Formula; System; Theory; Remark; ⁶⁷Zn NQCC (C_Q) [MHz]
a-GaZnO (Ga:Zn = 1:5); Zn atom (bonded to 4 O at 1.94 to 2.06 Å) (the higher in coupling of 2 such), non-defective cell, melt-quench realization 4; r²SCAN with semicore states; "such values missed their lab check; a learned potential made the glass; the sign means little, as η is near 1"; 17.2
a-InZnO (In:Zn = 1:5); "Zn atom (bonded to 4 O; 3.69 Å from the defect) (the lower in coupling of 2 such) at an O vacancy holding one H (charge -1; as H on metal; the missing O was bonded to 2 In and 2 Zn; nearest metals Zn at 1.8 Å, Zn at 2.0 Å, In at 2.3 Å, In at 2.7 Å and Zn at 3.4 Å)"; LAK on r²SCAN geometries; "such values missed their lab check; a learned potential made the glass; it may ionize in a larger cell; metals trap two of the electrons, and in HSE06 such forms are almost never as stable as charge +1"; 15.6
amorphous Ga-Zn oxide (Ga:Zn = 1:2); "Zn atom (bonded to 3 O and 1 H; to 4 O without the defect; 1.94 Å from the defect) at an O vacancy holding one H (charge -1; as H on metal; the missing O was bonded to 1 Ga and 3 Zn; nearest metals Ga at 1.8 Å, Zn at 2.1 Å, Zn at 2.2 Å, Zn at 2.8 Å and Zn at 3.2 Å)"; HSE06 on r²SCAN geometries; "such values missed their lab check; a learned potential made the glass; metals trap two of the electrons, and in HSE06 such forms are almost never as stable as charge +1"; 38.0
amorphous Ga-Zn oxide (Ga:Zn = 1:1); Zn atom (bonded to 4 O at 1.95 to 2.06 Å), defect-free, quenched sample 6; LAK on r²SCAN geometries; "such values missed their lab check; a learned potential made the glass"; 7.5